Simulation summary

Y2ScAlO6 in R-3 by B1WC → strong-absorption onset (α = 10 μm⁻¹) 6.600 eV, optical reflectance for 589 nm light 11.10 %, refractive index n (λ = 589 nm) 1.999, k (589 nm) 0.000, refractive index n (λ = 193 nm) 2.714, k (193 nm) 0.060
PbHg2Zn3Se6 in Pmm2 by SCAN+rVV10 → strong-absorption onset (α = 10 μm⁻¹) 1.863 eV, optical reflectance for 589 nm light 32.24 %, refractive index n (λ = 589 nm) 3.376, k (589 nm) 0.884, refractive index n (λ = 193 nm) 1.783, k (193 nm) 1.759
SiO2 (silica) in P6322, -1.6% uniaxial strain along [11-20] by DFT (r2SCAN) → strong-absorption onset (α = 10 μm⁻¹) 8.515 eV, optical reflectance for 589 nm light 3.410 %, refractive index n (λ = 589 nm) 1.453, k (589 nm) 0.000, refractive index n (λ = 193 nm) 1.564, k (193 nm) 0.000 [observed: unstrained SiO2 (α-cristobalite): refractive index = 1.484 (single value)]
Ba4GaTaO8 in Cmmm by DFT (PBEsol) → strong-absorption onset (α = 10 μm⁻¹) 4.204 eV, optical reflectance for 589 nm light 15.22 %, refractive index n (λ = 589 nm) 2.279, k (589 nm) 0.000, refractive index n (λ = 193 nm) 2.095, k (193 nm) 1.039
AgH2OCl in Pmma, +2% biaxial strain in the (001) plane, other dimensions held by DFT (r2SCAN) → strong-absorption onset (α = 10 μm⁻¹) 4.271 eV, optical reflectance for 589 nm light 8.979 %, refractive index n (λ = 589 nm) 1.856, k (589 nm) 0.002, refractive index n (λ = 193 nm) 1.931, k (193 nm) 0.575
Rb3ReO4 in Imm2 by DFT (PBEsol) → strong-absorption onset (α = 10 μm⁻¹) 2.843 eV, optical reflectance for 589 nm light 12.35 %, refractive index n (λ = 589 nm) 2.049, k (589 nm) 0.233
LaYbH2O4 in Pm, -1.6% biaxial strain in the (100) plane by DFT (PBEsol) → strong-absorption onset (α = 10 μm⁻¹) 4.964 eV, optical reflectance for 589 nm light 12.17 %, refractive index n (λ = 589 nm) 2.072, k (589 nm) 0.000, refractive index n (λ = 193 nm) 2.380, k (193 nm) 0.879
chalcopyrite silver indium selenide in I-42d, +2.4% uniaxial strain along [001] by GW (G0W0 from HSE06) → strong-absorption onset (α = 10 μm⁻¹) 2.254 eV, optical reflectance for 589 nm light 24.21 %, refractive index n (λ = 589 nm) 2.876, k (589 nm) 0.393, refractive index n (λ = 193 nm) 2.283, k (193 nm) 1.479 [observed: unstrained AgInSe2 (chalcopyrite, I-42d): refractive index = 2.62 (at 10600 nm)]
double perovskite Ba2NiMoO6 in Fm-3m by hybrid DFT (HSE06) → strong-absorption onset (α = 10 μm⁻¹) 4.168 eV, optical reflectance for 589 nm light 15.25 %, refractive index n (λ = 589 nm) 2.281, k (589 nm) 0.000, refractive index n (λ = 193 nm) 1.379, k (193 nm) 0.581
Sr2ZrO2Se2 in I4/mmm by hybrid DFT (HSE06) → strong-absorption onset (α = 10 μm⁻¹) 3.566 eV, optical reflectance for 589 nm light 16.89 %, refractive index n (λ = 589 nm) 2.396, k (589 nm) 0.000, refractive index n (λ = 193 nm) 2.835, k (193 nm) 1.251
CaBF5 in Pmn21 by DFT (r2SCAN) → strong-absorption onset (α = 10 μm⁻¹) 9.216 eV, optical reflectance for 589 nm light 3.275 %, refractive index n (λ = 589 nm) 1.442, k (589 nm) 0.000, refractive index n (λ = 193 nm) 1.526, k (193 nm) 0.000
ordered Cd0.5Zn0.5Te in P-4m2, +3% uniaxial strain along [110], other dimensions held by HSEsol → strong-absorption onset (α = 10 μm⁻¹) 2.700 eV, optical reflectance for 589 nm light 26.14 %, refractive index n (λ = 589 nm) 3.080, k (589 nm) 0.179, refractive index n (λ = 193 nm) 1.891, k (193 nm) 2.324
RuO4 (ruthenium tetroxide) in C2/c, at 1.5 GPa by GW (G0W0 from r2SCAN) → strong-absorption onset (α = 10 μm⁻¹) 5.283 eV, optical reflectance for 589 nm light 14.79 %, refractive index n (λ = 589 nm) 2.250, k (589 nm) 0.000, refractive index n (λ = 193 nm) 1.830, k (193 nm) 2.399
ScNaS2O8 in C2/m by DFT (PBEsol) → strong-absorption onset (α = 10 μm⁻¹) 4.793 eV, optical reflectance for 589 nm light 7.466 %, refractive index n (λ = 589 nm) 1.752, k (589 nm) 0.000, refractive index n (λ = 193 nm) 2.020, k (193 nm) 0.262 [observed: ScNaS2O8 (β): refractive index = 1.565 (single crystal, at 589 nm, least principal value)]
Mg7MnO8 in P4/mmm, -0.5% uniaxial strain along [110] by DFT (r2SCAN) → strong-absorption onset (α = 10 μm⁻¹) 5.731 eV, optical reflectance for 589 nm light 7.861 %, refractive index n (λ = 589 nm) 1.779, k (589 nm) 0.000, refractive index n (λ = 193 nm) 2.069, k (193 nm) 0.291
skippenite (Bi2Se2Te) in R-3m, +3.6% uniaxial strain along [0001] by DFT-LDA → strong-absorption onset (α = 10 μm⁻¹) 1.250 eV, optical reflectance for 589 nm light 60.12 %, refractive index n (λ = 589 nm) 5.410, k (589 nm) 3.631, refractive index n (λ = 193 nm) 1.003, k (193 nm) 1.188